Computed values

Ca3Mg2In2, (001)-oriented film, ~10 Å thick, indexed on the ordered crystal's axes
functional: HSEsol
D(E) averaged from about 0.2 eV below to about 0.2 eV above EF: 0.482 states/eV per atom

TiW2(1 0 1) slab (#139), film 11.9 angstroms in thickness
functional: PBEsol
D(E) averaged from about 0.2 eV below to about 0.2 eV above EF: 0.903 states/eV per atom

V2CoPd(1 1 0) slab (#123), film 3.7 angstroms in thickness
functional: HSE06
D(E) averaged from about 0.2 eV below to about 0.2 eV above EF: 0.823 states/eV per atom

LaRhGe(11-20) slab (#194), film 8.5 angstroms in thickness
functional: r2SCAN
D(E) averaged from about 0.2 eV below to about 0.2 eV above EF: 0.588 states/eV per atom

NbV2C2 (R-3m), (11-20) surface, 7.5 Å film
functional: HSE06
D(E) averaged from about 0.2 eV below to about 0.2 eV above EF: 0.249 states/eV per atom
spin polarization around the Fermi energy: 5.54 %
highest spin moment of any atom: 1.081 Bohr magnetons

BaPt4Si4 (I4/m), (100) surface, 12.7 Å film
functional: BLYP
remark: doubtful
D(E) averaged from about 0.2 eV below to about 0.2 eV above EF: 0.348 states/eV per atom

A15 tungsten(1 1 0) slab, film 15.1 angstroms in thickness
functional: HSE06
D(E) averaged from about 0.2 eV below to about 0.2 eV above EF: 0.569 states/eV per atom

TiRuCoAl(1 1 0) slab (#216), film 10.4 angstroms in thickness
functional: MVS
D(E) averaged from about 0.2 eV below to about 0.2 eV above EF: 0.498 states/eV per atom

Mg3La3PdIn2, (10-10)-oriented film, about 13 Å thick, orientation given in the ordered crystal's axes, with tin in place of the outermost indium
functional: MS0
D(E) averaged from about 0.2 eV below to about 0.2 eV above EF: 0.868 states/eV per atom

CdO (cadmium(II) oxide), (10-10)-oriented film, thickness ~13 Å, Te replacing the outermost O atoms
functional: r2SCAN
D(E) averaged from about 0.2 eV below to about 0.2 eV above EF: 0.109 states/eV per atom

CaCoNiSi2 (I-4m2), (100) surface, 7.7 Å film
functional: HSE06
remark: doubtful: the cells may differ in a second way, such as a distortion that only some of them made, so their differences needn't come from the stated change
D(E) averaged from about 0.2 eV below to about 0.2 eV above EF: 0.440 states/eV per atom

YTi2Co2(1 0 0) slab (#139), film 16.4 angstroms in thickness
functional: LDA
D(E) averaged from about 0.2 eV below to about 0.2 eV above EF: 1.016 states/eV per atom

WRh2(0 0 1) slab (#141), film 22.9 angstroms in thickness
functional: LDA
D(E) averaged from about 0.2 eV below to about 0.2 eV above EF: 0.789 states/eV per atom

Mg3Zn2In, (110)-oriented film, about 9 Å thick, orientation given in the ordered crystal's axes, with silver in place of the outermost magnesium
functional: WC
remark: doubtful
D(E) averaged from about 0.2 eV below to about 0.2 eV above EF: 0.429 states/eV per atom

CaScCu2Ga2 (P-3m1), (11-20) surface, 4.3 Å film
functional: TASK
D(E) averaged from about 0.2 eV below to about 0.2 eV above EF: 0.322 states/eV per atom

TiCuGeSi(1 0 0) slab (#129), film 3.6 angstroms in thickness
functional: r2SCAN
D(E) averaged from about 0.2 eV below to about 0.2 eV above EF: 0.436 states/eV per atom

Sc2GaSn3(0 0 1) slab (#141), film 22.6 angstroms in thickness
functional: r2SCAN
D(E) averaged from about 0.2 eV below to about 0.2 eV above EF: 0.513 states/eV per atom

TiAl2(1 0 0) slab (#59), film 4.6 angstroms in thickness
functional: r2SCAN
D(E) averaged from about 0.2 eV below to about 0.2 eV above EF: 1.058 states/eV per atom

Ti3Ir2CuGaAl2 (Amm2), (010) surface, 6.2 Å film
functional: HSE06
D(E) averaged from about 0.2 eV below to about 0.2 eV above EF: 0.541 states/eV per atom

ZrPd2In (#123)
functional: vdW-DF3-opt2
D(E) averaged from about 0.2 eV below to about 0.2 eV above EF: 0.618 states/eV per atom
average electron speed at the Fermi level: 3.668 10⁵ m/s

HfAuCuIn (#216)
functional: PBEsol
D(E) averaged from about 0.2 eV below to about 0.2 eV above EF: 0.330 states/eV per atom
average electron speed at the Fermi level: 7.169 10⁵ m/s
GH: 35.71 GPa
E_VRH: 98.90 GPa
elastic stiffness constant C11: 161.7 GPa
elastic stiffness constant C12: 133.5 GPa

Ta4Cr(1 0 0) slab (#87), film 7.2 angstroms in thickness
functional: SCAN+rVV10
D(E) averaged from about 0.2 eV below to about 0.2 eV above EF: 1.098 states/eV per atom

IrRh(0 1 0) slab (#59), film 11.4 angstroms in thickness
functional: rev-vdW-DF2
D(E) averaged from about 0.2 eV below to about 0.2 eV above EF: 1.211 states/eV per atom

MgNi2Ga(1 1 0) slab (#123), film 4.1 angstroms in thickness
functional: PBEsol
remark: doubtful
D(E) averaged from about 0.2 eV below to about 0.2 eV above EF: 0.835 states/eV per atom